r2SCAN+rVV10 run on Ag2GeSeS2 [Imm2], (011) surface (remark: perhaps lowered by a distortion) finished: surface energy per unit area = 0.42 J m-2
r2SCAN+rVV10 run on TlCa₂Cl₅ [Cmcm] finished: average volume per atom = 28.5 A^3/atom
r²SCAN run on Lu₇Y₈WO₂₀(O₂)₆(1 0 1̄) surface [P1] (remark: may be polar) finished: surface energy per unit area = 0.97 J m-2
the study of adsorption in HSE06 (starting from r2SCAN's structures) run on orthorhombic Sr2Ge [Pnma], (001) surface (remark: at this coverage) finished: E_ads(H) from HSE06 = 0.00 eV
r²SCAN run on Zr₄IrCu [I422] finished: net spin moment = 0.00 μB per atom
r²SCAN run on Tb₄HgS₂(1 3 0) surface [Cmcm] (remark: on (130), next to Tb) finished: ΔE‡_diss(NH₃*, r²SCAN) = 0.74 eV, adsorption energy ΔE_ads of NH₃ dissociated into neighboring fragments, calculated with r2SCAN = -2.12 eV, DFT-r2SCAN transition-state energy for bond cleavage in NH₃ = -0.294 eV
r²SCAN run on Ba₃In₂O₆ [I4/mmm] finished: ρ = 6.41 g/cm^3, E_compound − E_competing phases = -16 meV/atom, cohesive energy per atom = 4.95 eV per atom
PBEsol run on Y₃Au [Pnma] finished: incompressibility = 54 GPa
HSE06 run on SrPb₂Cl₆ [Pnnm] finished: calculated band gap Eg = 4.45 eV
r²SCAN run on Hf₃Co [Cmcm] finished: ΔHf = -0.16 eV per atom
HSE06 run on NaCl [P63/mmc] finished: calculated minimum direct band gap = 6.13 eV; vs measured: NaCl (rocksalt, Fm-3m): band gap = 8.4 eV (80 K, direct, Γ15(3/2)-Γ1 interband threshold, optical absorption)
r2SCANh run on ZrGe₈Si₁₅S₄₈ [P1] finished: ΔHf = -0.62 eV per atom